DFT results

| Compound | Space group | System | Functional | Remark | Result |
|---|---|---|---|---|---|
| rutile TiO2 | P42/mnm | Fe on Ti's site, net spin 4 μB at charge 0 and 5 μB at charge -1 | HSE06 | depends on the cell's size; the host also self-traps holes; such energies were too low in their lab check | vertical photoionisation energy for hole release from charge state 0 1.96 eV |
| the gas-phase dissociative ionization e⁻ + NiH(iPr-amd) → Ni(iPr-amd)⁺ + H + 2 e⁻ | - | iPr-amd: N,N'-diisopropylacetamidinato | r2SCAN-D4//ωB97X-D3(BJ) | not checked against measurements | thermochemical threshold at 0 K 8.76 eV |
| hydroxyl-terminated α-Al₂O₃(0001) (15.3 μ-OH/nm²) | - | band of the symmetric Mo-F stretch of F bonded to Mo (mixed with the Al-O stretch of OH bonded to two Al; bend of OH bonded to two Al; one mode per cell) at the reacting site before the step O-H* + O-MoF5* → (O)2MoF4* + HF (earlier: MoF6 binds at O-H and loses F as HF), 1.4 nm² cell | PBEsol | not checked against measurements; less sure, as it couples to atoms that were held | per-cell infrared absorption intensity for light polarized normal to the surface 0.8 km/mol |
| the reaction H2* + Cl* → HCl* + H* on Al/Ir-terminated IrAl(110) precovered with 7.8 Cl per nm² | - | 1.02 nm² cell | optB88-vdW//rev-vdW-DF2 | the same calculation in rev-vdW-DF2 missed its lab check on clean surfaces' barriers; the layer rearranges into a higher form than its reference, and a lower one may exist; the clean surface's value is doubtful; it binds differently on the clean surface | transition-state energy relative to that on the clean surface, both referenced to the gas phase 0.80 eV |